First-principles data

reaction Ru(CH2CHCHCH2)(PhEt)* → Ru(PhEt)* + CH2CHCHCH2* on Ru(0001) precovered with 7.5 NH per nm², 1.59 nm² cell, PhEt: ethylbenzene by harmonic transition-state theory on rev-vdW-DF2 (remark: this method missed its lab check on clean surfaces' barriers; an adsorbate's ring lies on the surface, and has nearly left its metal; the layer has a lower arrangement that the search missed; the barrier may be far too high, as the path may not begin at the reactant's lowest pose; a lower path may have been missed; only an estimate, as no saddle converged; may be too fast, as any rise to the separated fragments isn't counted) → log10 of the forward rate constant in s⁻¹ (200 °C) -3.2, log10 of the forward rate constant in s⁻¹ (300 °C) 0.2, log10 of the forward rate constant in s⁻¹ (400 °C) 2.6
hexagonal HfB2 (hafnium diboride) in P6/mmm, No. 191, H_i diffusion, no tunneling, in the fastest direction, within the (001) plane, under 1 bar of H2, as if the solution stayed dilute and no compound formed by PBEsol + harmonic transition-state theory on rescaled r2SCAN geometries and vibrations (remark: not checked against measurements) → log10 of the permeability in atoms/(m s) (100 °C) -9.8, log10 of the permeability in atoms/(m s) (400 °C) 2.9, log10 of the permeability in atoms/(m s) (800 °C) 8.7
α-cristobalite SiO2(101) with 4.9 single silanols per nm², band of the antisymmetric deformation of CH3 bonded to Si (6 modes per cell) at the reacting site before the step O-SiMe3* + SiH(NMe2)3 → O-SiH(NMe2)2* + SiMe3(NMe2) (earlier: SiMe3(NMe2) binds at O-H and loses NMe2 as HNMe2), 1.6 nm² cell by PBEsol (remark: such values missed their lab check in r2SCAN+rVV10) → harmonic wavenumber (intensity-weighted mean) 1388 cm-1
HfZrO4 (HZO) in Pc, No. 7, interstitial N atom (N_i), net spin 0 μB at charge +1 and 1 μB at charge 0 by r2SCAN + one-dimensional multiphonon theory with HSE06 coupling (remark: one vibration describes it poorly; from an extrapolated curve; other routes probably dominate; such values missed their lab check badly, and real capture can be far faster) → direct multiphonon capture cross-section at 300 K (electron capture at charge +1) 8.3e-16 cm²
EtCOOH adsorbed on bare monoclinic ZrO2(-111), coverage 0.75 per nm², intact by r2SCAN+rVV10 (remark: at best metastable, as a reacted form is lower in r2SCAN+rVV10; a bond of the surface opens) → shortest bond from adsorbate O to surface Zr 2.05 Å, shortest bond from adsorbate C to surface O 1.42 Å, shortest hydrogen bond (O-H···O, from the adsorbate's H to the acceptor) 1.88 Å, largest change in C-O bond length on adsorption 0.145 Å, largest change in O-H bond length on adsorption 0.019 Å, largest change in C-C bond length on adsorption 0.012 Å
V_O in a-Ga-Zn-O (Ga:Zn = 1:1), mean over sites by HSE06 + transition-state theory with r2SCAN prefactors (remark: a learned potential made the glass; not checked against measurements) → log10 of the lowest-barrier hop's rate per second (charge +2, the vacancy moves, at 100 °C) 2.2
non-crystalline As2Se3, one He atom, at one cell's bottleneck, centred 2.15 Å from the nearest atom of the undisturbed glass, closest contact He to Se 2.62 Å by r2SCAN on r2SCAN+rVV10 geometries (remark: not checked against measurements; a learned potential made the glass; the top is approximate, as no saddle converged) → barrier to permeation (highest point of the easiest path through the glass, relative to the free gas) 0.53 eV, barrier to diffusion (highest point of the easiest path through the glass, relative to the lowest site) 0.44 eV
the reaction SiH3N(CH3)2* → SiH2N(CH3)2* + H* on Si-terminated NbSi2(10-12) precovered with 7.8 CH3 per nm², 1.53 nm² cell by RPBE//rev-vdW-DF2 (remark: the surface itself rearranges; may include a further rebuilding of the surface; getting through the layer probably has a higher barrier; it binds differently on the clean surface) → energy of the transition state less that on the clean surface, both relative to the gas 1.90 eV
cassiterite (tin dioxide), Ni substituting for Sn (Ni_Sn), net spin 0 μB at charge 0 and 1 μB at charge -1, in a metastable form at charge -1 by DD-r2SCAN (remark: a lower electronic state was found) → mass-weighted displacement ΔQ between the charge states (0/-1) 1.58 amu^½ Å, largest displacement of an atom between the charge states (0/-1) 0.12 Å
CH on Se's site in free-standing monolayer PdSe2 (pentagonal) by HSE06 (remark: a charge is only barely stable) → most stable charge with Fermi level in mid gap -1 e, highest stable charge 1 e, lowest stable charge -1 e
wurtzite beryllium oxide, defect pair of Li substituting for Be and Li substituting for Be (Li_Be–Li_Be), in its lowest form at each charge by HSE06 (remark: not checked against measurements) → relaxation volume (charge -1, Fermi level at the valence band top) 10.1 Å³, relaxation volume (charge -1, Fermi level at the conduction band bottom) 2.1 Å³, slope of the formation energy with tensile biaxial strain in the (001) plane (charge -1, Fermi level at the valence band top) -355 meV/%, slope of the formation energy with tensile strain under uniaxial stress along [100] (charge -1, Fermi level at the valence band top, minimum over orientations) -138 meV/%, slope of the formation energy with tensile strain under uniaxial stress along [100] (charge -1, Fermi level at the valence band top, maximum over orientations) -131 meV/%
gaseous GeH3(hmds), name: (bis(trimethylsilyl)amino)germane by binary-encounter-Bethe (BEB) theory on G0W0 levels//ωB97X-D3(BJ) (remark: not checked against measurements) → electron energy at the peak of the ionization cross section 68 eV
single Ge adatom on uncoated NiAl(110) by rev-vdW-DF2 (remark: the same calculation in r2SCAN+rVV10 missed its lab check on barriers) → hopping diffusion barrier in the easiest direction 0.340 eV, hopping diffusion barrier in the second easiest direction 0.545 eV
cubic IrAl in Pm-3m, No. 221, vacancy-mediated migration of Sc, on Al's site, paired with a vacancy of Al by r2SCAN (remark: not checked against measurements; the ideal crystal is unstable in this method; activation energies built on it missed their lab check) → migration barrier (in all three dimensions) 3.24 eV, top of the highest hop in which the guest moves (above the lowest guest-vacancy pair) 3.24 eV
Mo(C6H6)2 adsorbed on Mo(321) with an O precoverage of 10.8 nm⁻², 1.67 nm² cell by rev-vdW-DF2 (remark: this method missed its lab check on clean surfaces; includes a transfer of charge that depends on the cell, and is probably overstated; an adsorbed state may be short-lived; it may split as it lands) → adsorption energy (negative if bound) -1.48 eV
OH–Si(111) with 100% coverage of the atop sites, Cl atom (bonded to Hf; one of 4 alike) of intact adsorbed HfCl4, coverage 0.87 per nm² by HSE06 ΔSCF on r2SCAN+rVV10 geometries (remark: its lab check passed, but had no case like this; an idealized termination) → core-level Cl 2p3/2 binding energy (from the vacuum level of the adsorbate-free surface, calibrated to one measured line) 203.27 eV
Ge(111), with one H on each top Ge atom, etch step (*Ge)Si(OH)3 + HCl(g) → *GeH + SiCl(OH)3(g) (HCl breaking the last Si-Ge back bond), 1.25 nm² cell by r2SCAN+rVV10 (remark: its k-points omit Γ, so the gap may be too wide) → highest occupied level of the slab (before the step, relative to vacuum) -4.57 eV, lowest unoccupied level of the slab (before the step, relative to vacuum) -3.09 eV, highest occupied level of the slab (after the step, with any gaseous product gone, relative to vacuum) -4.69 eV
alpha-alumina, defect pair of Ge substituting for Al and La substituting for Al (Ge_Al–La_Al), charge -1, atom: O with 2 Al at 1.79 to 1.90 Å, 1 La at 2.13 Å and 1 Ge at 2.20 Å, 2.1 Å from the defect by r2SCAN ΔSCF (remark: such values missed their lab check) → core-level O 1s binding-energy shift (relative to the perfect crystal) -1.66 eV, initial-state part of the O 1s shift (relative to the perfect crystal) -1.07 eV, final-state (screening) part of the O 1s shift (relative to the perfect crystal) -0.59 eV
amorphous In-Ga oxide (In:Ga = 2:1), O atom (bonded to 2 In and 1 Ga at 1.85 to 2.16 Å), defect-free, quenched sample 3 by r2SCAN with semicore states (remark: such values missed their lab check; a learned potential made the glass) → quadrupole coupling C_Q of ¹⁷O 5.07 MHz
amorphous 2:1:3 indium-gallium-zinc oxide, Zn atom (bonded to 4 O; 3.49 Å from the defect) at an O vacancy (charge +2; the missing O was bonded to 2 In and 1 Zn; nearest metals Zn at 2.1 Å, In at 2.4 Å, In at 2.8 Å, Zn at 3.1 Å and Zn at 3.1 Å) by r2SCAN (remark: not checked against measurements; a learned potential made the glass; includes a lasting rearrangement of the glass; without the cell's charged background, about 0.2 eV higher per unit of positive charge; with the core hole its sign may differ) → initial-state Zn 1s binding-energy shift (relative to its element's mean in the defect-free film) -0.34 eV, initial-state Zn 1s binding-energy shift (relative to the same atom without the defect) -0.11 eV
wurtzite gallium nitride in P6_3mc, No. 186, defect pair of As substituting for N and Mn substituting for Ga (As_N–Mn_Ga), charge 0, spin 2, about C3v symmetry, nucleus: Mn with 3 N at 1.99 to 2.00 Å and 1 As at 2.31 Å, part of the defect and with the most spin by HSE06 (remark: transition-metal guests' couplings missed their lab check; the orbital term is left out, and may be large) → principal ⁵⁵Mn hyperfine value (smallest in size) -61.7 MHz, principal ⁵⁵Mn hyperfine value (middle in size) -61.7 MHz, principal ⁵⁵Mn hyperfine value (largest in size) -137 MHz, core-polarization part of the isotropic ⁵⁵Mn hyperfine coupling -243 MHz
Au in Fm-3m, N trapped at a vacancy, N next to 3 Au, including the vacancy's formation, N taken from NH3 with release of H2 by RPBE on rescaled r2SCAN geometries (remark: not checked against measurements) → solution energy (without zero-point energy) 5.07 eV, solution energy (with zero-point energy from r2SCAN) 4.63 eV
amorphous In-Ga-Zn oxide (In:Ga:Zn = 10:1:1), O atom (bonded to 3 In and 1 Zn; 3.32 Å from the defect) at an O vacancy holding one H (charge -1; as H on metal; the missing O was bonded to 4 In; nearest metals In at 2.0 Å, In at 2.4 Å, Zn at 2.6 Å, In at 2.8 Å and In at 2.8 Å) by HSE06 on r2SCAN geometries (remark: such values missed their lab check; a learned potential made the glass; it may ionize in a larger cell; metals trap two of the electrons, and in HSE06 such forms are almost never as stable as charge +1; includes a lasting rearrangement of the glass) → quadrupole coupling C_Q of ¹⁷O 0.96 MHz
zircon (ZrSiO4), defect pair of La substituting for Zr and an O monovacancy (La_Zr–V_O), charge -1, atom: Zr with 7 O at 2.09 to 2.28 Å, 2.3 Å from the defect by HSE06 ΔSCF on r2SCAN geometries (remark: such values missed their lab check, which had only other elements) → core-level Zr 3d binding-energy shift (relative to the perfect crystal) -0.82 eV